crystal	space group	system	theory	remark	result
reaction Ru(EtCp)(dmpd)* → Ru(dmpd)* + (EtCp)* on Ru(0001) precovered with 10.1 H per nm²	-	1.59 nm² cell, dmpd: 2,4-dimethylpentadienyl	r²SCAN+rVV10//rev-vdW-DF2	the same calculation in rev-vdW-DF2 missed its lab check on clean surfaces' barriers; the layer rearranges into a higher form than its reference, and a lower one may exist; the search may have missed a lower arrangement of the layer; any barrier to entering the layer is left out; DFT didn't follow the whole path; the saddle is mainly another motion than the bond's breaking	transition-state level on the energy profile, with the gas-phase reactant as zero -0.05 eV
bare W(100)	-	one impact of a neutral 25 eV He atom, incident along the normal, on a line that passes 1.29 Å from W at the top and 1.64 Å from W at the top, slab at 0 K, at the moment of the greatest force on the projectile	r²SCAN+rVV10 on r²SCAN geometries	not checked against measurements; one trajectory, not a mean	E_pot relative to the resting slab plus the isolated projectile 18.15 eV
GeSi3	P-4m2	Na on Si's site, an ordered alloy, on the 2g site with 2 Si + 2 Ge neighbours at a mean 2.38 Å	DD-RSH-CAM	this method missed its lab check	(+1/0) donor level above the valence band 0.20 eV; (+1/0) donor level below the conduction band 0.69 eV; (0/-1) acceptor level above the valence band 0.72 eV; (0/-1) acceptor level below the conduction band 0.18 eV
As replacing N at the 180° (10-10) DW in wurtzite-phase AlN	-	the zigzag inversion boundary IDB*, charge 0, one defect per 185 Å² of wall	HSE06 on r²SCAN+rVV10 geometries	not checked against measurements; a deeper place may be missing	domain-wall binding energy of the defect (positive = bound) 0.050 eV
a-SiO2 (4.1 OH/nm²)	-	reaction O-[C4H12NSi]* + Ru(dmpd)2 → O-Ru(dmpd)* + [C4H12NSi]dmpd (Ru(dmpd)2 = bis(2,4-dimethylpentadienyl)ruthenium) at a full inhibitor layer of bis(dimethylamino)dimethylsilane (bound by SiMe2(NMe2)2 + H* → SiC4H12N* + C2H7N; 2.1 per nm²), 1.45 nm² cell	r²SCAN+rVV10	not checked against measurements; a higher saddle may lie on the way; a spectator ligand has slipped on or left its metal; one patch of a glass that a learned potential made; the slab has a lower form	ΔE‡ relative to the separated reactants 3.76 eV; energy barrier with respect to the adsorbed state 4.63 eV
a-InGaZnO4	-	Zn atom (bonded to 5 O; 3.45 Å from the defect) at interstitial H (charge -1; as a hydroxyl; nearest metals Ga at 2.4 Å, Ga at 2.5 Å, Zn at 2.8 Å, Ga at 2.9 Å and Ga at 3.1 Å)	r²SCAN	not checked against measurements; a learned potential made the glass; metals trap two of the electrons, and in HSE06 such forms are almost never as stable as charge +1; without the cell's charged background, about 0.2 eV higher per unit of positive charge; with the core hole its sign may differ	initial-state Zn 1s core-level shift (CLS) from the mean Zn binding energy in the defect-free film -0.42 eV; initial-state ΔBE(Zn 1s) vs. the same atom without the defect -0.46 eV
gas-phase reaction MoCl4(OH) → MoCl4 + OH	-	-	r²SCAN-D4//PBE0-D3(BJ)	not checked against measurements	bond dissociation enthalpy at 298 K 259.9 kJ mol⁻¹
gaseous GaCp	-	name: (cyclopentadienyl)gallium	ωB97M-V without VV10//ωB97X-D3(BJ)	-	dipole moment μ 0.26 D
D024 ZrPt3	-	r2SCAN structure	HSE06 + Boltzmann transport with a constant relaxation time	the same calculation in r2SCAN missed its lab check on Hall coefficients for a constant mean free path; a component's sign depends on the scattering that is assumed; so anisotropic that a polycrystal's value can lie far from the mean	weak-field ordinary Hall coefficient at 295 K with the magnetic field along the a axis 20.0 ×10⁻¹⁰ m³/C; ordinary part of the weak-field Hall coefficient at 295 K for H//c (R_H < 0 if electron-like) 70.0 ×10⁻¹⁰ m³/C; low-field ordinary Hall constant at 295 K, averaged over field directions (positive if hole-like) 36.7 ×10⁻¹⁰ m³/C
amorphous In-Ga-Zn oxide (In:Ga:Zn = 4:1:1)	-	O atom (bonded to 2 In, 1 Ga and 1 Zn; 2.68 Å from the defect) at interstitial H (charge -1; as H on metal; nearest metals In at 1.8 Å, Zn at 2.1 Å, In at 2.6 Å, Zn at 2.8 Å and In at 3.0 Å)	LAK on r²SCAN geometries	such values missed their lab check; a learned potential made the glass; usually not the lowest form at this charge	nuclear quadrupole coupling constant C_Q of ¹⁷O 2.66 MHz
a free-standing (-111) film of 5 cation layers cut from monoclinic (P21/c) Hf0.5Zr0.5O2	-	Hf and Zr in alternate planes, with 4 × (O replaced by NH) on each face per 44 Å² cell	r²SCAN+rVV10	not checked against measurements; sensitive to the arrangement of H	Δd_1,2/d_bulk (cation layers counted from the higher-vacuum-level face) -0.6 %; Δd_2,3/d_bulk (cation layers counted from the higher-vacuum-level face) 0.5 %; Δd_3,4/d_bulk (cation layers counted from the higher-vacuum-level face) 0.3 %; Δd_4,5/d_bulk (cation layers counted from the higher-vacuum-level face) -0.7 %
MgPd5P	P4/mmm	r2SCAN structure	r²SCAN+SOC	-	a-axis ρ₀λ figure of merit in the constant-mean-free-path approximation 22.0 ×10⁻¹⁶ Ω m²; (ρ₀λ)_c, constant mean free path 14.0 ×10⁻¹⁶ Ω m²; ρ·λ (constant-MFP model, with ρ taken as 3/Tr σ) 18.4 ×10⁻¹⁶ Ω m²